Calculated properties

With LAK on r2SCAN geometries, we obtain for diamond-structure Si (Fd-3m) in which Te replaces 1.85% of the atoms (N_Te = 9.2×10²⁰ cm⁻³) (neutral dopants on a regular lattice, r2SCAN cell of the dopant-free crystal, SOC off) (remark: not checked against measurements) an energy shift on doping of the lowest component of the split conduction band minimum of -0.187 eV, a CB-edge spectral weight in the lowest split level of 81 %, a ΔE of the second-lowest split CBM level (doped minus undoped) of 0.119 eV and a Bloch spectral weight of the next-to-lowest level of the split CB edge of 13 %.
Calculations on the reaction Rh(acac)* + H* → Rh* + Hacac* on Rh(111) (Hacac: acetylacetone (enol), acac: acetylacetonate) with RPBE//rev-vdW-DF2 (remark: this method puts whole depositions too far uphill) yield a Δ_rE for separately adsorbed species of 0.57 eV.
Calculations on the gas-phase reaction GeH3(NEt2) → GeH2(NEt2) + H with CCSD(T)//PBE0-D3(BJ) yield a DH_298 (bond dissociation enthalpy) of 335.5 kJ/mol.
With r2SCAN+rVV10, we obtain for wurtzite-type AlN with gallium substituted on 4.17% and yttrium on 4.17% of the cation sites (zero pressure, one Al44Ga2Y2N48 SQS) a mean Z* of Al normal to the c axis of 2.55 e, a mean BEC of Al along c of 2.70 e, a mean Z* of Ga normal to the c axis of 2.57 e, a mean BEC of Ga along c of 2.62 e, a mean Z* of Y normal to the c axis of 3.16 e and a mean BEC of Y along c of 3.33 e.